Relaxed structures from a DFT study of a Si vacancy near the interface of HfO2/SiO2 on Si0.75Ge0.25(001) strained to Si

They can include metastable forms and reference structures, such as a clean host or a free molecule. Learned potentials proposed many of the starting structures, and made any amorphous part.

A periodic cell (Ge22H4Hf33O130Si99, charge -2), relaxed in r2SCAN:
288
Lattice="10.8885 0 0 0 10.8885 0 1.0626 -0.3853 38.1647" pbc="T T T"
O 8.53 8.002 0.141
Si 7.821 1.8 0.341
Si 4.305 3.99 0.301
Si 9.578 9.252 0.273
Si 2.174 7.211 0.377
Si 7.572 6.717 0.501
Si 4.444 9.309 0.577
O 3.434 2.614 0.677
Si 6.169 3.054 1.49
Ge 0.652 2.166 1.623
Ge 8.922 5.109 1.595
Si 0.44 8.257 1.58
Si 8.57 0.013 1.66
Si 3.127 5.529 1.668
Ge 5.894 7.866 1.703
Si 4.104 2.022 2.116
Ge 3.783 10.671 2.43
Ge 1.497 4.138 2.837
Si 9.97 6.806 2.948
Ge 7.153 9.485 2.995
Si 9.894 1.315 3.117
Si 7.305 4.229 3.117
Si 1.744 9.568 3.119
Si 4.436 6.724 3.18
Ge 3.06 2.833 4.183
Si 5.551 10.656 4.265
Si 8.438 2.644 4.41
Si 0.269 5.434 4.393
Ge 8.58 8.126 4.374
Si 0.342 -0.021 4.48
Si 5.834 5.421 4.502
Si 2.988 8.072 4.474
Si 6.946 1.26 5.594
Si 1.772 1.379 5.7
Si 4.399 4.051 5.727
Si 9.83 4.013 5.77
Si 1.642 6.697 5.784
Si 7.18 6.798 5.83
Si 9.882 9.495 5.793
Si 4.384 9.391 5.851
Si 3.063 -0.007 7.126
Ge 8.389 -0.041 7.056
Ge 5.686 2.615 7.09
Si 0.357 2.675 7.119
Ge 3.036 5.378 7.162
Si 8.517 5.4 7.163
Ge 0.281 8.066 7.169
Si 5.782 8.095 7.224
Si 9.813 1.316 8.455
Ge 7.073 4.037 8.494
Ge 1.661 9.515 8.514
Si 4.374 1.308 8.575
Si 1.649 4.032 8.553
Si 4.408 6.731 8.565
Si 9.81 6.736 8.602
Si 7.111 9.493 8.563
Si 11.098 -0.061 9.87
Si 5.773 -0.026 9.928
Ge 8.449 2.643 9.912
Si 3.03 2.716 9.911
Si 0.302 5.388 9.943
Si 5.717 5.372 9.943
Ge 3.049 8.123 9.943
Si 8.448 8.128 9.944
Si 1.612 1.323 11.123
Si 9.777 4.056 11.267
Si 1.643 6.756 11.321
Si 7.058 6.764 11.274
Si 4.449 9.511 11.282
Si 9.778 9.488 11.348
Si 7.087 1.295 11.381
Si 4.386 4.041 11.366
Ge 3.021 0.044 12.511
Ge 11.118 2.596 12.537
Ge 8.409 5.418 12.684
Si 3.048 5.474 12.701
Ge 5.745 8.126 12.735
Si 11.17 8.121 12.684
Si 8.408 -0.079 12.789
Si 5.738 2.666 12.767
Ge 1.618 4.017 13.88
Si 1.707 9.538 13.888
Si 4.349 1.279 14.085
Si 9.822 1.271 14.072
Si 9.805 6.795 14.084
Si 7.048 4.056 14.16
Si 4.293 6.864 14.186
Ge 7.09 9.467 14.333
Si 2.69 2.45 15.232
Si 10.975 5.154 15.238
Si 0.599 0.126 15.296
Si 8.765 2.925 15.328
Si 5.895 5.714 15.44
Si 3.313 8.72 15.373
Si 5.114 10.36 15.404
Si 8.298 7.786 15.617
O 1.629 1.315 15.761
O 9.878 4.044 15.833
O 7.119 6.695 15.919
H 0.851 5.756 16.353
O 3.079 3.258 16.596
O 8.205 2.168 16.678
O 11.227 10.203 16.715
H 5.364 -0.105 16.815
O 5.143 5.369 16.86
O 2.528 8.618 16.861
O 8.934 8.057 17.125
Si 1.311 9.327 17.688
Si 2.601 3.35 18.13
O 6.487 3.525 18.075
Si 7.872 2.692 18.165
O 10.043 5.887 18.179
O 1.078 3.95 18.27
Si 5.321 4.627 18.268
Si 9.81 7.481 18.363
O 11.252 8.216 18.4
O 9.23 3.444 18.686
O 2.677 1.883 18.783
O 3.835 4.195 18.797
Si 10.508 4.467 18.822
O 1.964 10.238 18.866
O 7.457 1.477 19.129
O 5.933 5.561 19.449
Si 2.042 0.734 19.702
O 9.019 7.735 19.794
O 11.418 1.246 20.053
O 6.622 10.074 20.163
Si 7.497 0.544 20.43
O 10.71 4.722 20.401
O 9.087 0.244 20.651
Si 6.338 5.187 20.971
O 2.884 0.564 21.069
Si 10.36 1.029 21.23
O 7.781 4.535 21.267
Si 9.165 7.992 21.389
Hf 5.943 8.804 21.488
O 5.225 4.166 21.605
O 6.324 6.663 21.669
O 7.02 1.223 21.811
O 3.193 5.767 21.838
O 10.312 8.969 21.785
Hf 9.677 4.468 21.993
O 4.083 8.241 22.028
O 9.993 2.418 22.067
O 9.284 6.582 22.246
O 7.811 8.561 22.204
O 2.792 3.149 22.337
O 1.49 7.704 22.335
Si 3.829 4.373 22.362
O 11.027 0.296 22.516
Si 2.958 7.199 22.54
O 5.348 10.281 22.752
Hf 3.087 1.048 22.974
O 11.236 4.822 23.321
Hf 11.531 9.249 23.312
Hf 7.529 6.644 23.488
O 2.538 9.96 23.473
Hf 6.522 0.867 23.704
O 4.847 1.973 23.749
O 1.535 1.833 23.923
O 3.779 4.61 24.02
O 6.407 5.027 23.982
Hf 10.379 1.556 24.132
O 8.801 4.881 24.119
O 8.35 1.999 24.168
O 3.297 7.224 24.215
O 5.824 7.639 24.185
Hf 4.385 9.214 24.307
Hf 1.786 3.845 24.361
O 11.406 7.848 24.843
Hf 10.368 6.056 24.9
O 8.666 7.476 24.939
O 10.564 10.617 24.903
Hf 4.974 5.947 25.147
O 6.152 10.174 25.072
O 3.651 0.365 25.228
Hf 7.44 3.627 25.175
O 10.932 3.087 25.432
O 1.317 5.501 25.641
O 6.52 1.696 25.713
Hf 4.476 2.22 25.897
O 2.654 3.033 26.086
O 5.525 4.037 26.086
Hf 2.098 7.333 26.2
O 3.65 8.797 26.206
O 6.622 6.309 26.471
O 3.701 6.04 26.683
O 8.527 9.8 26.687
O 9.72 6.028 26.763
Hf 6.745 -0.208 26.94
Hf 8.227 7.616 26.94
O 1.377 0.794 26.997
O 1.214 9.142 27.044
Hf 10.447 10.443 26.968
O 7.924 3.795 27.065
Hf 2.941 10.497 27.082
O 9.84 1.475 27.211
Hf 0.863 2.735 27.347
O 4.625 0.912 27.521
O 6.421 8.847 27.723
Hf 6.428 4.947 28.039
O 9.899 7.98 28.179
O 10.313 3.948 28.349
O 1.895 6.94 28.253
O 7.187 1.176 28.364
O 2.152 3.835 28.497
Hf 8.799 2.535 28.554
O 4.82 3.7 28.591
Hf 3.31 5.493 28.696
O 7.939 6.216 28.677
Hf 9.872 5.886 28.917
O 5.159 6.413 29.013
O 2.683 9.774 29.05
O 10.534 10.362 29.037
Hf 11.639 8.539 29.164
Hf 5.515 1.93 29.383
O 0.837 1.89 29.472
O 7.196 3.505 29.565
Hf 5.695 8.349 29.555
O 5.356 10.53 29.834
O 3.641 1.548 30.042
O 11 6.949 30.267
O 9.205 1.939 30.435
Hf 2.251 2.993 30.376
O 7.304 8.179 30.531
O 2.867 5.11 30.58
Hf 3.554 10.412 30.692
Hf 10.801 0.524 30.753
O 9.401 4.768 30.812
O 4.32 8.499 31.025
O 11.665 9.383 31.063
O 5.689 2.614 31.414
Hf 7.798 3.298 31.579
O 1.829 0.888 31.729
O 0.89 3.733 31.735
Si 10.425 4.564 32.038
Si 7.625 8.41 32.101
O 3.304 3.359 32.293
O 6.982 4.96 32.321
O 9.763 0.142 32.426
O 2.292 7.205 32.411
O 9.087 7.859 32.372
Hf 11.079 7.9 32.353
O 7.367 9.966 32.412
O 7.638 1.703 32.711
Si 4.672 2.615 32.704
Hf 2.357 5.185 32.68
O 11.111 5.821 32.782
O 3.07 9.839 32.804
O 6.412 7.624 32.929
O 4.139 1.089 32.973
Si 8.277 0.27 33.054
Si 2.611 0.474 33.13
O 9.52 3.639 33.062
O 4.643 5.975 33.138
Hf 3.96 7.96 33.104
Si 6.285 5.984 33.33
O 5.207 3.282 34.077
O 11.121 8.73 34.125
O 1.775 0.77 34.429
O 2.428 5.275 34.623
O 8.104 0.089 34.66
Si 9.825 3.476 34.736
O 11.4 3.023 34.799
O 7.072 5.93 34.751
O 3.327 7.727 34.947
O 8.666 2.524 35.304
O 9.54 4.957 35.264
O 9.198 7.506 35.432
Si 1.658 2.007 35.506
O 3.269 2.424 35.62
Si 4.902 2.727 35.615
Si 2.421 6.542 35.647
Si 10.704 8.154 35.588
Si 7.692 1.257 35.712
O 6.07 1.56 35.692
Si 8.436 6.09 35.663
O 11.768 6.969 35.883
O 11.87 1.518 36.847
O 5.23 3.764 36.806
O 10.831 9.223 36.813
O 2.967 6.102 37.092
O 8.107 0.777 37.171
O 7.991 5.89 37.191
H 10.938 3.712 37.318
H 6.062 9.711 37.61
Si 11.05 2.436 38.084
O 4.209 8.097 38.161

A periodic cell (Ge22H4Hf33O130Si99, charge -4), relaxed in r2SCAN:
288
Lattice="10.8885 0 0 0 10.8885 0 1.0626 -0.3853 38.1647" pbc="T T T"
O 2.892 2.75 0.036
O 8.346 8.129 0.14
Si 4.083 3.87 0.232
Si 9.508 9.268 0.245
Si 4.079 9.338 0.288
Si 1.615 1.772 0.357
Si 2.012 6.99 0.352
Si 7.234 6.984 0.448
Si 7.575 1.829 0.515
Si 9.272 3.573 0.584
Ge 2.817 0.026 1.496
Si 0.279 8.128 1.543
Si 5.707 2.774 1.596
Si 8.56 0.067 1.675
Si 3.085 5.437 1.709
Ge 5.62 8.2 1.669
Ge 8.326 5.374 1.776
Ge 0.245 2.828 1.926
Ge 4.084 1.562 2.962
Si 9.893 6.713 2.981
Si 1.518 9.555 3
Ge 7.025 9.653 2.994
Si 4.362 6.805 3.117
Si 9.834 1.308 3.198
Si 6.89 4.102 3.161
Ge 2.043 3.945 3.369
Si 5.532 0.118 4.371
Si 8.352 2.716 4.42
Ge 8.436 8.138 4.376
Si 2.912 8.2 4.367
Si 0.342 5.376 4.46
Si 0.339 0.036 4.552
Si 5.557 5.412 4.575
Si 3.903 3.979 5.522
Si 6.934 1.4 5.739
Si 1.768 1.575 5.676
Si 9.753 4.072 5.795
Si 7.005 6.805 5.796
Si 1.553 6.865 5.775
Si 4.254 9.577 5.773
Si 9.754 9.563 5.753
Ge 5.447 2.766 7
Ge 8.327 0.024 7.12
Si 2.885 0.087 7.122
Si 0.242 2.676 7.129
Ge 2.92 5.463 7.129
Si 5.639 8.197 7.146
Si 8.384 5.46 7.151
Ge 11.035 8.167 7.169
Si 4.261 1.373 8.538
Si 9.721 1.386 8.508
Si 1.516 4.112 8.52
Ge 6.909 4.096 8.459
Si 4.293 6.817 8.528
Si 6.986 9.542 8.544
Ge 1.558 9.579 8.528
Si 9.694 6.793 8.584
Si 5.657 0.038 9.91
Si 11.006 0 9.896
Ge 8.295 2.696 9.903
Si 2.922 2.793 9.874
Si 11.069 5.439 9.938
Si 5.61 5.463 9.92
Ge 2.935 8.168 9.943
Si 8.334 8.182 9.931
Si 1.525 1.397 11.115
Si 4.282 4.11 11.34
Si 9.651 4.104 11.254
Si 1.537 6.799 11.32
Si 6.954 6.822 11.275
Si 9.672 9.54 11.343
Si 4.339 9.565 11.273
Si 6.969 1.342 11.384
Ge 2.921 0.104 12.505
Ge 11.019 2.654 12.527
Si 2.95 5.524 12.7
Ge 8.3 5.464 12.685
Ge 5.649 8.187 12.738
Si 11.071 8.174 12.677
Si 8.309 -0.029 12.788
Si 5.627 2.727 12.756
Ge 1.535 4.056 13.879
Si 1.617 9.587 13.885
Si 4.256 1.326 14.072
Si 9.745 1.305 14.063
Si 9.718 6.832 14.069
Si 6.952 4.09 14.166
Si 4.21 6.902 14.19
Ge 7.013 9.511 14.344
Si 2.613 2.492 15.236
Si 10.891 5.194 15.226
Si 0.52 0.164 15.318
Si 8.684 2.95 15.321
Si 3.234 8.765 15.363
Si 5.031 10.41 15.394
Si 5.812 5.748 15.46
Si 8.236 7.814 15.623
O 1.539 1.369 15.753
O 9.789 4.086 15.8
O 7.039 6.74 15.898
H 0.772 5.803 16.333
O 3.047 3.28 16.59
O 8.164 2.167 16.664
O 11.178 10.249 16.741
H 5.266 -0.046 16.803
O 2.464 8.662 16.846
O 5.096 5.41 16.892
O 8.898 8.039 17.117
Si 1.266 9.367 17.718
O 6.47 3.543 18.024
Si 2.584 3.337 18.141
Si 7.841 2.688 18.164
O 1.059 3.936 18.247
O 10.039 5.87 18.156
Si 5.306 4.635 18.29
Si 9.783 7.46 18.36
O 11.21 8.226 18.379
O 9.214 3.431 18.656
O 2.677 1.861 18.755
O 3.821 4.187 18.799
Si 10.493 4.453 18.829
O 1.949 10.247 18.889
O 7.389 1.478 19.112
O 5.949 5.54 19.467
Si 2.103 0.735 19.765
O 8.986 7.677 19.778
O 0.606 1.258 20.136
O 6.682 10.002 20.094
O 9.168 0.217 20.426
Si 7.557 0.471 20.363
O 10.72 4.709 20.391
Si 6.404 5.159 20.987
O 2.975 0.571 21.089
Si 10.345 0.989 21.213
O 7.847 4.505 21.247
Si 9.226 7.944 21.371
Hf 6.019 8.766 21.478
O 5.3 4.135 21.615
O 10.446 8.868 21.642
O 6.405 6.638 21.674
O 7.199 1.09 21.793
O 3.292 5.722 21.874
O 9.974 2.379 22.027
Hf 9.748 4.419 22.036
O 4.151 8.2 22.03
O 9.338 6.548 22.246
O 7.902 8.553 22.197
O 2.855 3.131 22.307
O 1.56 7.642 22.326
Si 3.911 4.322 22.399
O 10.819 0.181 22.533
Si 3.029 7.154 22.549
O 5.456 10.211 22.727
Hf 3.179 1.109 23.075
O 11.3 4.749 23.332
Hf 0.691 9.202 23.268
O 2.553 9.925 23.445
Hf 7.603 6.625 23.506
O 5.081 1.955 23.593
Hf 6.646 0.796 23.688
O 1.43 1.773 23.79
O 6.47 5.016 24.003
Hf 10.374 1.494 24.149
O 3.901 4.534 24.064
O 8.853 4.855 24.128
O 8.382 2.008 24.156
O 3.357 7.187 24.221
O 5.885 7.611 24.179
Hf 4.416 9.194 24.264
Hf 1.893 3.668 24.405
O 11.457 7.802 24.807
Hf 10.468 5.981 24.898
O 10.617 10.565 24.94
O 8.731 7.456 24.951
O 3.695 0.359 25.132
O 6.16 10.128 25.072
Hf 7.458 3.589 25.18
Hf 5.038 5.942 25.159
O 10.958 3.03 25.47
Hf 4.433 2.299 25.637
O 6.55 1.666 25.692
O 1.389 5.473 25.659
O 2.63 3.009 26.229
O 5.583 4.063 26.15
Hf 2.14 7.321 26.18
O 3.685 8.797 26.175
O 6.675 6.329 26.499
O 3.762 6.055 26.699
O 8.532 9.799 26.694
O 9.788 6.015 26.78
Hf 6.706 -0.188 26.915
Hf 8.273 7.63 26.931
O 1.4 0.763 27.041
O 1.25 9.115 27.035
Hf 10.468 10.388 26.973
Hf 3.019 10.533 27.021
O 7.973 3.779 27.068
O 9.871 1.428 27.243
Hf 0.891 2.71 27.364
O 4.673 0.878 27.483
O 6.449 8.847 27.742
Hf 6.471 4.943 28.043
O 1.919 6.916 28.249
O 9.957 8.001 28.159
O 7.213 1.156 28.377
O 10.33 3.924 28.392
Hf 8.819 2.508 28.532
O 2.138 3.866 28.56
O 4.835 3.749 28.675
Hf 3.363 5.487 28.675
O 8.006 6.2 28.705
Hf 9.931 5.88 28.886
O 5.206 6.429 29.031
O 2.758 9.736 29.003
Hf 0.833 8.533 29.133
O 10.598 10.342 29.076
Hf 5.515 1.907 29.303
O 0.9 1.884 29.543
O 7.249 3.504 29.557
Hf 5.733 8.363 29.556
O 5.357 10.508 29.847
O 3.671 1.522 30.05
O 11.025 6.977 30.277
O 9.242 1.903 30.439
Hf 2.331 3.003 30.383
O 7.354 8.237 30.541
O 2.911 5.16 30.586
Hf 3.547 10.37 30.678
Hf 10.87 0.514 30.753
O 9.497 4.685 30.919
O 4.362 8.489 31.074
O 0.953 9.381 31.058
O 5.809 2.518 31.383
Hf 7.88 3.26 31.532
O 1.918 0.872 31.791
O 1.023 3.72 31.827
Si 10.537 4.529 32.131
Si 7.687 8.433 32.105
O 7.048 4.948 32.244
O 3.472 3.393 32.258
Hf 11.148 7.898 32.303
O 9.85 0.106 32.445
O 9.153 7.887 32.37
O 2.363 7.231 32.455
O 7.429 9.977 32.491
Hf 2.481 5.201 32.634
Si 4.812 2.61 32.674
O 7.779 1.731 32.786
O 11.202 5.842 32.789
O 6.488 7.611 32.931
O 3.183 9.849 32.901
O 4.242 1.126 33.048
Si 8.379 0.274 33.089
O 4.712 5.965 33.126
Hf 4.026 7.969 33.142
Si 2.727 0.491 33.172
O 9.738 3.613 33.241
Si 6.36 5.958 33.265
O 5.436 3.316 34.006
O 11.178 8.736 34.106
O 1.909 0.803 34.492
O 2.425 5.197 34.596
O 8.248 0.095 34.712
O 7.183 5.856 34.673
Si 9.968 3.462 34.898
O 3.404 7.601 35.007
O 11.495 2.912 35.216
O 8.77 2.536 35.424
O 9.632 4.938 35.447
O 9.247 7.488 35.411
O 3.478 2.56 35.473
Si 5.107 2.813 35.545
Si 10.751 8.149 35.543
Si 1.944 1.993 35.611
Si 8.478 6.08 35.647
Si 2.427 6.436 35.636
Si 7.805 1.261 35.744
O 6.191 1.58 35.693
O 11.806 6.974 35.882
O 5.441 3.826 36.77
O 10.828 9.209 36.799
O 1.832 1.332 37.075
O 2.802 5.831 37.097
O 7.868 6.003 37.143
O 8.178 0.789 37.228
H 5.776 9.507 37.222
H 10.804 3.653 37.422
O 4.088 7.785 37.998

A periodic cell (Ge22H4Hf33O130Si99, charge -4), relaxed in r2SCAN:
288
Lattice="10.8885 0 0 0 10.8885 0 1.0626 -0.3853 38.1647" pbc="T T T"
O 2.785 2.76 0.066
O 8.336 8.114 0.13
Si 9.499 9.251 0.226
Si 4.109 3.682 0.326
Si 2.011 6.983 0.327
Si 3.966 9.414 0.337
Si 1.627 1.633 0.362
Si 7.199 6.992 0.431
Si 7.508 1.842 0.529
Si 9.184 3.58 0.521
Si 0.262 8.107 1.527
Si 8.518 0.053 1.637
Ge 5.57 8.227 1.624
Ge 2.985 0.164 1.73
Si 3.131 5.43 1.665
Si 5.635 2.457 1.826
Ge 0.108 2.715 1.787
Ge 8.272 5.369 1.758
Si 9.796 6.771 2.945
Si 1.536 9.549 2.927
Ge 1.706 4.05 3.036
Ge 6.854 9.806 2.957
Si 6.862 4.034 3.106
Si 4.34 6.823 3.114
Si 9.751 1.299 3.196
Si 5.241 0.603 4.018
Ge 8.327 8.228 4.313
Ge 3.18 2.441 4.398
Si 8.326 2.735 4.437
Si 0.252 5.463 4.415
Si 2.911 8.25 4.355
Si 5.631 5.449 4.507
Si 0.26 10.837 4.463
Si 6.848 1.392 5.648
Si 4.297 9.742 5.617
Si 1.566 6.88 5.724
Si 9.702 9.541 5.748
Si 1.568 1.374 5.822
Si 4.221 4.094 5.79
Si 9.725 4.115 5.769
Si 7.001 6.859 5.792
Ge 8.272 0.035 7.06
Si 8.387 5.509 7.148
Ge 11.04 8.162 7.143
Si 5.605 8.287 7.065
Si 2.938 0.037 7.161
Ge 5.615 2.756 7.152
Si 11.068 2.75 7.154
Ge 2.88 5.506 7.15
Si 9.678 1.382 8.483
Si 1.519 4.123 8.54
Ge 6.993 4.153 8.542
Si 4.302 6.877 8.491
Ge 1.545 9.57 8.535
Si 6.971 9.555 8.521
Si 4.272 1.389 8.566
Si 9.704 6.818 8.586
Si 5.663 0.042 9.919
Si 10.993 0.017 9.877
Ge 8.339 2.715 9.944
Si 2.927 2.807 9.889
Si 5.607 5.512 9.912
Si 11.071 5.461 9.945
Ge 2.941 8.182 9.946
Si 8.33 8.207 9.916
Si 1.52 1.405 11.109
Si 4.292 4.14 11.335
Si 9.685 4.118 11.285
Si 1.544 6.815 11.323
Si 6.962 6.849 11.274
Si 4.349 9.573 11.282
Si 9.667 9.561 11.335
Si 6.978 1.355 11.387
Ge 2.922 0.113 12.494
Ge 11.044 2.664 12.544
Si 5.635 2.748 12.745
Si 2.96 5.544 12.701
Ge 8.303 5.48 12.679
Ge 5.661 8.203 12.747
Si 11.071 8.194 12.667
Si 8.317 -0.013 12.79
Ge 1.554 4.074 13.887
Si 1.621 9.601 13.879
Si 4.26 1.341 14.055
Si 9.755 1.318 14.065
Si 9.722 6.849 14.059
Si 6.96 4.106 14.161
Si 4.219 6.919 14.192
Ge 7.024 9.53 14.35
Si 2.63 2.504 15.233
Si 10.897 5.214 15.217
Si 0.529 0.176 15.315
Si 8.692 2.966 15.313
Si 3.241 8.781 15.353
Si 5.032 10.429 15.38
Si 5.82 5.76 15.457
Si 8.247 7.827 15.62
O 1.55 1.383 15.742
O 9.795 4.104 15.79
O 7.046 6.755 15.889
H 0.774 5.829 16.322
O 3.074 3.279 16.59
O 8.17 2.181 16.653
O 11.19 10.26 16.735
H 5.262 -0.016 16.787
O 2.469 8.665 16.833
O 5.114 5.412 16.89
O 8.913 8.04 17.112
Si 1.278 9.373 17.711
O 6.48 3.54 18.029
Si 2.602 3.341 18.139
Si 7.855 2.69 18.16
O 1.074 3.938 18.233
O 10.057 5.873 18.152
Si 5.322 4.638 18.29
Si 9.798 7.461 18.357
O 11.221 8.233 18.372
O 9.23 3.433 18.645
O 2.694 1.865 18.755
O 3.834 4.195 18.797
Si 10.51 4.453 18.823
O 1.969 10.251 18.877
O 7.413 1.472 19.101
O 5.967 5.545 19.464
Si 2.123 0.735 19.762
O 9 7.675 19.774
O 0.626 1.254 20.133
O 6.703 9.996 20.086
O 9.189 0.211 20.418
Si 7.578 0.466 20.355
O 10.74 4.702 20.384
Si 6.427 5.154 20.981
O 2.999 0.563 21.081
Si 10.365 0.982 21.209
O 7.87 4.498 21.234
Si 9.245 7.938 21.367
Hf 6.042 8.759 21.472
O 5.323 4.128 21.606
O 10.468 8.858 21.635
O 6.43 6.631 21.672
O 7.218 1.085 21.785
O 3.314 5.713 21.864
O 9.995 2.372 22.022
Hf 9.769 4.411 22.032
O 4.176 8.19 22.024
O 9.357 6.54 22.239
O 7.923 8.549 22.195
O 2.88 3.12 22.3
O 1.584 7.633 22.317
Si 3.934 4.313 22.391
O 10.838 0.171 22.527
Si 3.052 7.144 22.542
O 5.476 10.203 22.72
Hf 3.203 1.098 23.069
O 11.323 4.738 23.325
Hf 0.714 9.191 23.262
O 2.575 9.915 23.437
Hf 7.625 6.615 23.504
O 5.105 1.946 23.59
Hf 6.67 0.786 23.682
O 1.453 1.761 23.781
O 6.494 5.003 23.997
Hf 10.398 1.482 24.146
O 8.406 1.996 24.15
O 3.922 4.526 24.056
O 8.877 4.843 24.121
O 3.38 7.177 24.213
O 5.908 7.599 24.178
Hf 4.439 9.184 24.259
Hf 1.918 3.656 24.399
O 11.48 7.787 24.799
Hf 10.491 5.967 24.895
O 8.756 7.444 24.948
O 10.641 10.552 24.933
O 3.72 0.345 25.125
O 6.185 10.117 25.063
Hf 7.482 3.576 25.178
Hf 5.062 5.928 25.155
O 10.983 3.017 25.465
Hf 4.458 2.282 25.635
O 6.575 1.653 25.687
O 1.413 5.46 25.653
O 5.606 4.047 26.143
O 2.653 2.995 26.221
Hf 2.165 7.307 26.173
O 3.71 8.784 26.169
O 6.701 6.309 26.495
O 3.785 6.041 26.692
O 8.554 9.784 26.689
O 9.809 5.996 26.775
Hf 6.727 -0.203 26.909
Hf 8.295 7.614 26.928
O 1.423 0.747 27.03
O 1.272 9.098 27.027
Hf 10.49 10.372 26.966
Hf 3.042 10.519 27.016
O 7.996 3.76 27.066
O 9.894 1.412 27.235
Hf 0.916 2.693 27.36
O 4.699 0.86 27.476
O 6.471 8.83 27.732
Hf 6.495 4.924 28.041
O 1.946 6.901 28.242
O 9.979 7.982 28.153
O 7.238 1.138 28.372
O 10.353 3.905 28.388
Hf 8.843 2.488 28.531
O 2.163 3.848 28.553
O 4.862 3.729 28.671
Hf 3.386 5.469 28.669
O 8.028 6.18 28.703
Hf 9.952 5.86 28.882
O 5.23 6.41 29.024
O 2.781 9.722 28.994
Hf 0.856 8.513 29.124
O 10.623 10.324 29.066
Hf 5.545 1.89 29.309
O 0.926 1.866 29.532
Hf 5.756 8.346 29.548
O 7.272 3.477 29.559
O 5.383 10.491 29.841
O 3.698 1.505 30.043
O 11.049 6.954 30.267
O 9.268 1.877 30.434
Hf 2.356 2.985 30.378
O 7.377 8.225 30.531
O 2.933 5.139 30.576
Hf 10.898 0.492 30.744
Hf 3.571 10.354 30.67
O 9.518 4.658 30.919
O 0.976 9.358 31.047
O 4.381 8.47 31.059
O 5.836 2.497 31.397
Hf 7.907 3.229 31.538
O 1.946 0.853 31.776
O 1.049 3.697 31.822
Si 10.561 4.502 32.13
Si 7.708 8.405 32.098
O 7.063 4.915 32.241
O 3.5 3.377 32.253
Hf 11.168 7.874 32.292
O 9.88 0.069 32.431
O 2.382 7.213 32.44
O 9.173 7.852 32.357
O 7.455 9.946 32.498
Hf 2.505 5.181 32.627
Si 4.836 2.597 32.69
O 7.813 1.695 32.788
O 11.223 5.82 32.781
O 6.504 7.582 32.913
O 3.208 9.833 32.885
Si 8.415 0.238 33.091
O 4.262 1.112 33.051
O 4.724 5.942 33.111
Hf 4.045 7.95 33.129
Si 2.75 0.474 33.162
O 9.765 3.583 33.239
Si 6.372 5.931 33.254
O 5.441 3.301 34.036
O 11.192 8.71 34.094
O 1.918 0.783 34.472
O 2.436 5.176 34.586
O 8.31 0.054 34.715
O 7.186 5.833 34.664
Si 9.981 3.426 34.901
O 3.417 7.581 34.988
O 11.508 2.877 35.232
O 8.777 2.501 35.415
O 9.632 4.905 35.441
O 9.259 7.457 35.392
O 3.496 2.515 35.496
Si 10.758 8.125 35.53
O 6.196 1.482 35.609
Si 1.958 1.944 35.622
Si 5.13 2.737 35.565
Si 8.483 6.054 35.635
Si 2.44 6.419 35.62
Si 7.815 1.218 35.728
O 11.82 6.957 35.877
O 10.818 9.188 36.782
O 5.527 3.638 36.864
O 1.843 1.239 37.062
O 2.83 5.814 37.076
O 7.859 5.995 37.126
O 8.123 0.797 37.238
H 5.686 9.573 37.276
H 10.746 3.657 37.374
O 4.012 7.837 37.996
